DFT results

rSCAN run on diamond cubic Si (110), d_slab = 9.6 Å, hydrogen termination finished: surface energy referenced to the bulk and molecular H2 = 0.116 J/m2